First-principles data

| Formula | Space group | Functional | Result |
|---|---|---|---|
| GeLa6S5 | C2/m | r²SCAN+rVV10 | elastic constant (C11) 137 GPa; elastic constant (C12) 43.2 GPa; elastic constant (C13) 61.7 GPa; elastic constant (C22) 137 GPa; elastic constant (C23) 62.1 GPa; elastic constant (C33) 118 GPa |
| LaCu4As3 | P4/mmm | DFT-r2SCAN | interband ε2 (3 eV) 11; interband ε2 (5 eV) 8.8 |
| IrLi3O6Sr2 | P-1 | DFT-r2SCAN | electron mass (at 4° from a) 23 m_e; electron mass (at 8° from [01−1]) 36 m_e |
| Pt3Te8 | R-3 | r²SCAN+rVV10 | mean Bader charge (Pt) -0.46 e; mean Bader charge (Te) 0.17 e |